Simulation summary

[r2SCAN+rVV10] 5-layer stack of BN in Ab Ca Ab Ca Ac stacking, site letters run upward through the stack, cations lowercase and anions uppercase (remark: not checked against measurements): valence band maximum relative to the vacuum above (at 0.95 of the way from Γ to K) = -6.095 eV, share of the valence band maximum on layer 1 from the bottom = 0.00 %, share of the valence band maximum on layer 2 from the bottom = 0.00 %, share of the valence band maximum on layer 3 from the bottom = 1 %, share of the valence band maximum on layer 4 from the bottom = 38 %, share of the valence band maximum on layer 5 from the bottom = 62 %
[HSE06 ΔSCF on r2SCAN+rVV10 geometries] α-cristobalite SiO₂ (101) with silanol number αOH = 4.9 nm⁻² (single silanols), Sn atom (in C6H20HfN3O3Sn; bonded to 3 O and N, and to 2 O of the surface) of the adsorbed product of the step Sn-O-H* + Hf(NMe2)4 → Sn-O-Hf(NMe2)3* + HNMe2 (earlier: SnCl4 binds at O-H and loses Cl as HCl, then H2O replaces the grafted group's Cl with OH, releasing HCl (three times)), surface coverage 0.61 nm⁻² (remark: not checked against measurements; the product may have lower forms; less sure, as electrons probably drifted into a level that the hole pulls down): core-level Sn 3d5/2 binding-energy shift (relative to Sn bonded to 4 Cl in gaseous SnCl4) = -2.03 eV
[harmonic transition-state theory on RPBE//rev-vdW-DF2] the reaction cyclo[C(C(CH3)2)CH(O)CHC(CH2)CHCH]* + O* → cyclo[C(C(CH2)(CH3))CH(O)CHC(CH2)CHCH]* + OH* on Ru(0001): log10 of the forward rate constant in s⁻¹ (200 °C, per site at unit coverages) = 2.7, log10 of the forward rate constant in s⁻¹ (300 °C, per site at unit coverages) = 4.5, log10 of the forward rate constant in s⁻¹ (400 °C, per site at unit coverages) = 5.8, log10 of the backward rate constant in s⁻¹ (300 °C, per site at unit coverages) = 5.0
[rev-vdW-DF2] MoN(PF₃)₂ adsorbed on the Mo/N-terminated (001) surface of β-Mo₂N: net Bader charge on the adsorbate = -1.67 e, work function change on adsorption (one adsorbate per 1.62 nm²) = 0.63 eV, highest harmonic wavenumber of the adsorbate = 792 cm-1
[r2SCAN+rVV10] wurtzite-type Al₀.₇₅Sc₀.₂₅N with boron substituted on 12.5% of the cation sites, zero stress, single Al₃₀Sc₁₂B₆N₄₈ SQS, homogeneous polarization switching via the nonpolar h-BN-like phase: spontaneous polarization (half the charge switched along c) = 114.6 μC/cm², mean travel of the anions relative to the cations = 1.016 Å, effective charge of an anion over its travel = -3.03 e
[LAK on r2SCAN geometries] a-InGaZnO (In:Ga:Zn = 4:2:3), In atom (with a share of the trapped electrons; neighbours O at 2.10, 2.25 and 2.25 Å; nearest metal Zn at 2.67 Å; 2.65 Å from the defect) at interstitial H (charge -1; as a hydroxyl; nearest metals Zn at 2.5 Å, In at 2.5 Å, In at 2.5 Å, In at 2.7 Å and Zn at 2.9 Å) (remark: such values missed their lab check, which had only other elements; a learned potential made the glass; it may ionize in a larger cell; metals trap two of the electrons, and in HSE06 such forms are almost never as stable as charge +1): quadrupole coupling C_Q of ¹¹⁵In = -380 MHz, field-gradient asymmetry η = 0.69
[ωB97M-V//ωB97X-D3(BJ)] gaseous Cr(CO)2, name: dicarbonylchromium (remark: not checked against measurements; a ground state's spin is unsure; spin-contaminated): anion vertical detachment energy = 0.99 eV
[LAK] half-Heusler MgPdSb, relaxed using the r2SCAN functional: mean Fermi velocity = 9.29 ×10⁵ m/s
[r²SCAN] a-InGaZnO (In:Ga:Zn = 4:1:1), Ga atom (bonded to 4 O and 1 H; to 6 O without the defect; 1.74 Å from the defect) at an O vacancy holding one H (charge -1; as H on metal; the missing O was bonded to 2 In, 1 Ga and 1 Zn; nearest metals Zn at 1.8 Å, In at 1.8 Å, Zn at 2.5 Å, In at 2.7 Å and In at 3.5 Å) (remark: such values missed their lab check; a learned potential made the glass; it may ionize in a larger cell; metals trap two of the electrons, and in HSE06 such forms are almost never as stable as charge +1): quadrupole coupling C_Q of ⁷¹Ga = -18.2 MHz, field-gradient asymmetry η = 0.25
[HSE06 on r2SCAN geometries] In-Ga-O in the amorphous phase (In:Ga at. ratio 1:2), O atom (bonded to 1 In and 2 Ga; 3.18 Å from the defect) at an O vacancy (charge 0; the missing O was bonded to 1 In and 2 Ga; nearest metals Ga at 1.6 Å, Ga at 1.8 Å, In at 2.2 Å, Ga at 3.2 Å and Ga at 3.5 Å) (remark: such values missed their lab check; a learned potential made the glass): quadrupole coupling C_Q of ¹⁷O = 6.53 MHz
[ωB97M-V/C-PCM//B3LYP-D4 with no outer waters] [CoF₂(H₂O)₄](aq) + F⁻(aq) ⇌ [CoF₃(H₂O)₂]⁻(aq) + 2 H₂O (remark: the same calculation in ωB97M-V/SMD missed its lab check): log10 of the binding constant at 25 °C = 10.1
[r2SCAN with semicore states] In-Ga-O in the amorphous phase (In:Ga at. ratio 1:5), O atom (bonded to 1 In and 2 Ga at 1.84 to 2.10 Å) (the lower in coupling of 2 such), defect-free, melt-quenched sample 2 (remark: such values missed their lab check; a learned potential made the glass): quadrupole coupling C_Q of ¹⁷O = 3.01 MHz